We ran GGA-PBEsol on TiNbRu₂Al₄ [#115] and found that its E_f is -0.45 eV/atom.
When InGaSb₂ [#156] (3:3 superlattice) is calculated with GGA-PBEsol, the E_f is -0.06 eV/atom.
When TiCrNi₂Sb₂ [#160] is calculated with SevenNet-l3i5 (machine-learned potential), the E_f is -0.32 eV/atom.
When YAl₂Si₂ [#164] is calculated with GGA-PBEsol, the E_f is -0.41 eV/atom.
We ran PBE+D3(BJ) on ZrSnS4 [C2/m] and found that its E_f is -1.03 eV/atom.
When CdMg₃Se₂S₂ [#6] (2:2 superlattice) is calculated with PET-MAD-S 1.6+D3(BJ) (machine-learned potential), the E_f is -1.39 eV/atom.
We ran RPBE on a two-dimensional crystal of InS (remark: doubtful: it includes the strain energy of another functional's geometry) and found that its E_f is -0.53 eV/atom.
When CdMgZn₂Se₂S₂ [#111] (2:2 superlattice) is calculated with GGA-PBE, the E_f is -0.85 eV/atom.
When SrCo₂As₂ [#139] is calculated with MACE-MPA-0 (machine-learned potential), the E_f is -0.62 eV/atom.
When MgZnCd2O4 [P-4m2] (1 + 1 superlattice) is calculated with GGA-PBEsol, the E_f is -1.53 eV/atom.
When GeSiO₄ [#4] is calculated with MS2 (remark: doubtful: it includes the strain energy of another functional's geometry), the E_f is -2.35 eV/atom.
We ran MACE-MPA-0 (machine-learned potential) on MnCdPI [#156] and found that its E_f is -0.12 eV/atom.
When a sheet of InSe is calculated with LDA (remark: doubtful: it includes the strain energy of another functional's geometry), the E_f is -0.42 eV/atom.
When AlInPBr [#6] (4:4 superlattice) is calculated with GGA-PBEsol, the E_f is -0.27 eV/atom.
When ZrNbN2 [P4/mmm] is calculated with PET-OMat-S (machine-learned potential), the E_f is -1.36 eV/atom.
When NbWSe₂Te₂ [#156] is calculated with LDA, the E_f is -0.44 eV/atom.
We ran PET-OMat-S+D3(BJ) (machine-learned potential) on Sn₄TeSeS₆ [#5] (1:1 superlattice) (remark: doubtful: it relaxed to a cell whose proportions differ from the given one's by over 8%) and found that its E_f is -0.36 eV/atom.
When Th2SiGeTe2 [P4/nmm] (2 + 2 superlattice) is calculated with SevenNet-0 (machine-learned potential), the E_f is -0.97 eV/atom.
Experiment gives ZnO (hexagonal, P63mc) a formation enthalpy of -350.5 kJ/mol, or -1.816 eV/atom (298 K). When ZnO [P4/nmm] is calculated with LDA (remark: doubtful: it includes the strain energy of another functional's geometry), the E_f is -1.21 eV/atom.
We ran r²SCAN on Hf₄CN [#119] (remark: doubtful: it includes the strain energy of another functional's geometry) and found that its E_f is -1.09 eV/atom.
We ran PET-OMat-S (machine-learned potential) on NiIr [#47] (3:3 superlattice) and found that its E_f is 0.04 eV/atom.
When TiCrN₂ [#123] is calculated with TPSS (remark: doubtful: it includes the strain energy of another functional's geometry), the E_f is -1.17 eV/atom.
When Ga3AlSb4 [Amm2] is calculated with GGA-PBEsol, the E_f is -0.11 eV/atom.
We ran GGA-PBE on InGaSe₂ [#31] (remark: doubtful: it includes the strain energy of another functional's geometry) and found that its E_f is -0.45 eV/atom.